Simulation summary

Q: What does DFT (r2SCAN) give for As2 K2 O1 Sc2 (space group I4/mmm, tetragonal)?
A: The average volume per atom is 23.0 Å³/atom.

Q: What does r²SCAN+rVV10 give for I6 K2 Re1 (space group P21/c, monoclinic)?
A: The Re quadrupolar coupling constant CQ (absolute value) is 67.6 MHz and the highest nuclear quadrupole resonance frequency of rhenium is 19.6 MHz.

Q: What does r²SCAN+rVV10 give for As1 Sb1 Sr1 (space group Cmm2, orthorhombic)?
A: The interband ε2 at 3 eV is 6.6 and the interband ε2 at 5 eV is 8.0.

Q: What does DFT (r2SCAN) give for Ba2 Co1 N2 (space group I4/mmm, tetragonal)?
A: The average QTAIM atomic volume of Ba is 26.4 Å^3, the average QTAIM atomic volume of Co is 20.5 Å^3 and the average QTAIM atomic volume of N is 18.4 Å^3.

Task: estimate the r²SCAN+rVV10 result for C5H10ClN3 (space group P21/c, monoclinic).
Answer: single-crystal elastic constant C46 0.8 GPa

Q: What does r²SCAN+U give for Ca3 Cu2 O6 Sr1 (space group Cm, monoclinic)?
A: The maximum integrated spin magnetization within an atomic sphere is 0.55 Bohr magnetons and the E(best non-AM order) − E(best AM order) is -84 meV per magnetic atom.

Task: estimate the DFT (r2SCAN) result for Fe3Zn4 (space group P63/m).
Answer: plasma frequency ωp 3.19 eV, rms Fermi velocity ⟨v_F²⟩^(1/2) 3.55 ×10⁵ m/s, ρλ 18.5 ×10⁻¹⁶ Ω m², lowest Drude plasma frequency 2.03 eV, highest plasma frequency ωp in any direction 4.72 eV and resistivity scaling figure of merit ρλ for the best axis 8.62 ×10⁻¹⁶ Ω m²

Task: estimate the DFT (r2SCAN) result for B2 Ho1 Os1 (space group Pnma, orthorhombic).
Answer: formation energy per atom -0.67 eV atom⁻¹